Ta₂CTe₂ [P3̄m1, #164] by r²SCAN+rVV10 → plasma frequency 2.63 eV, rms Fermi velocity 5.54 ×10⁵ m/s, resistivity times mean free path 41.7 ×10⁻¹⁶ Ω m², lowest plasma frequency 1.01 eV, highest plasma frequency 3.14 eV, resistivity times mean free path along best axis 29.9 ×10⁻¹⁶ Ω m²
InGa3 [Fm-3m] by DFT-r2SCAN → volume 20.4 Å³ per atom
Pu4PI5 [C2/m] by r²SCAN+rVV10 → site moments (P) -0.14 μB
Mg₃Zr₁₃ [Amm2, #38] by DFT-r2SCAN → mean Bader basin volume (Mg) 8.4 Å³, mean Bader basin volume (Zr) 26.6 Å³
LaFeRhGe2 [I-4m2] by DFT-r2SCAN (remark: metallic, and in good metals electrons carry most of the heat) → bulk over shear modulus 2.62, longitudinal sound speed 4.60 km/s, transverse sound speed 2.31 km/s, mean sound speed 2.59 km/s, Debye temperature 292 K, minimum lattice thermal conductivity 0.73 W/(m K)
RbNaTl₄ [P6/mmm, #191] by DFT-r2SCAN → reflectance (450 nm) 54 %, reflectance (550 nm) 68 %, reflectance (633 nm) 69 %, reflectance (650 nm) 69 %
Nb₃Fe₈Cu [R3m, #160] by DFT-r2SCAN → field gradient Vzz (Cu) -0.55 ×10²¹ V/m², field gradient's asymmetry (Cu) 0.00, quadrupole coupling size (Cu) 2.90 MHz, highest NQR line (Cu) 1.45 MHz
PdPtAgSn [F-43m] by DFT-r2SCAN → plasma frequency 7.49 eV, rms Fermi velocity 9.95 ×10⁵ m/s, resistivity times mean free path 8.75 ×10⁻¹⁶ Ω m²
BaSrCa₆ [P6̄m2, #187] by DFT-r2SCAN → elastic constant (C11) 22.8 GPa, elastic constant (C12) 14.4 GPa, elastic constant (C13) 5.4 GPa, elastic constant (C33) 36.9 GPa, elastic constant (C44) 5.9 GPa
FeCuSb₂ [P3̄m1, #164] by DFT-r2SCAN → states at the Fermi level per eV per atom of its element (Fe 3d) 0.86, states at the Fermi level per eV per atom of its element (Cu 3d) 0.17, states at the Fermi level per eV per atom of its element (Sb 5s) 0.041, states at the Fermi level per eV per atom of its element (Sb 5p) 0.38
Ba₆SrZr(BO₃)₆ [R3̄, #148] by DFT-r2SCAN → field gradient Vzz (Ba) -12.9 ×10²¹ V/m², field gradient's asymmetry (Ba) 0.69, quadrupole coupling size (Ba) 73.7 MHz, highest NQR line (Ba) 39.7 MHz, field gradient Vzz (Sr) -3.51 ×10²¹ V/m², field gradient's asymmetry (Sr) 0.00
Li₃SnV₄O₁₂ [P1, #1] by r²SCAN+U → electrons per atom (filled shells, Sn 5s) 0.6, band centre from the valence band top (filled shells, Sn 5s) -7.52 eV, electrons per atom (filled shells, Sn 5p) 0.8, band centre from the valence band top (filled shells, Sn 5p) -5.29 eV, electrons per atom (filled shells, V 3d) 2.9, band centre from the valence band top (filled shells, V 3d) -4.05 eV